Simulation summary

According to r2SCAN+D3(BJ), AlO2 [P-1] has a density of 2.921 g/cm³, a mean distance to the nearest neighbour of 1.711 Å, a lattice constant a of 3.179 Å, a lattice constant b of 4.113 Å, a lattice constant c of 5.511 Å and a mean distance from the O site to its first shell of neighbours of 1.769 Å.

According to PBEsol, WIr3Ni4 [I4/mmm] has a density of 16.59 g/cm³, a mean distance to the nearest neighbour of 2.566 Å, a lattice constant a of 3.718 Å, a lattice constant c of 14.41 Å and a mean distance from the Ir site to its 12 nearest neighbours of 2.604 Å.

At the HSE06 level, Li2ZnGeS4 [Pmn21] shows a density of 2.908 g/cm³, a mean distance to the nearest neighbour of 2.272 Å, a lattice constant a of 7.462 Å, a lattice constant b of 6.849 Å, a lattice constant c of 6.261 Å and a mean distance from the Li site to its 4 nearest neighbours of 2.417 Å. In experiments on Li2ZnGeS4 (α, orthorhombic), the density is 2.922 g/cm³ (X-ray density).

According to r²SCAN, PbCdSnSe3 [Imm2] has a density of 6.994 g/cm³, a mean distance to the nearest neighbour of 2.882 Å, a lattice constant a of 4.194 Å, a lattice constant b of 6.049 Å, a lattice constant c of 12.64 Å and a mean distance from the Se site to its 6 nearest neighbours of 2.993 Å.

According to r2SCAN+rVV10, InSb4S7 [P-3m1] has a density of 4.778 g/cm³, a mean distance to the nearest neighbour of 2.704 Å, a lattice constant a of 3.912 Å, a lattice constant c of 21.67 Å and a mean distance from the S site to its first shell of neighbours of 2.776 Å.

According to PBEsol, CoIn3Sb3 [Fmm2] has a density of 7.968 g/cm³, a mean distance to the nearest neighbour of 2.935 Å, a lattice constant a of 4.406 Å, a lattice constant b of 4.421 Å, a lattice constant c of 32.90 Å and a mean distance from the Co site to its 12 nearest neighbours of 2.835 Å.

According to PBEsol, PtCo7 [P-6m2] has a density of 11.39 g/cm³, a mean distance to the nearest neighbour of 2.458 Å, a lattice constant a of 5.034 Å, a lattice constant c of 4.035 Å and a mean distance from the Co site to its 12 nearest neighbours of 2.500 Å.

At the HSE06 level, KSc2NbO6 [R3] shows a density of 4.114 g/cm³, a mean distance to the nearest neighbour of 2.047 Å, a lattice constant a of 5.481 Å, a lattice constant c of 14.79 Å and a mean distance from the K site to its 3 nearest neighbours of 2.521 Å.